Computed values

columbite CdNb2O6; r²SCAN; volume per atom: 12 Å^3/atom
Li2Ni3O6 in No. 12; r²SCAN; ρ_calc: 4.81 g cm⁻³; signed distance to the hull of all other phases (positive above): 36 meV atom⁻¹; crystal binding energy relative to isolated atoms: 4.49 eV/atom
Sc6AmO12 in No. 148; r²SCAN; ρ_calc: 5.23 g cm⁻³; signed distance to the hull of all other phases (positive above): 61 meV atom⁻¹; crystal binding energy relative to isolated atoms: 6.66 eV/atom
HfIrSi in No. 62; r²SCAN; ρ_calc: 14.07 g cm⁻³; signed distance to the hull of all other phases (positive above): -116 meV atom⁻¹; crystal binding energy relative to isolated atoms: 7.21 eV/atom; DOS at E_F: 0.58 per eV per atom
Li8Pb3 in R-3m; r²SCAN; formation energy per atom: -0.4 eV/atom
Mg2CrI6 in No. 12; r2SCAN+rVV10; volume per atom: 34 Å^3/atom
Na2CeO3 in No. 12; r²SCAN; magnetic moment per atom: 0.0 μB/atom
CaMg2FeH8 in No. 164; HSE06; theoretical smallest direct band-gap energy E_g,dir: 4.18 eV
SrO in No. 8; G0W0 with the Bethe-Salpeter equation (from r2SCAN); lowest zero-momentum exciton energy E_X (G0W0/BSE): 2.14 eV; theoretical binding energy of the exciton associated with the optical gap: 0.53 eV
PrW2B6 in No. 71; GGA-PBE; shear modulus G: 165 GPa; Young's modulus of elasticity: 404 GPa
Li2MnOS in No. 24; HSE06; theoretical energy band gap: 3.1 eV
AgAlCl4 in No. 82; r²SCAN; electronic dielectric permittivity ε_el (r2SCAN meta-GGA): 2.79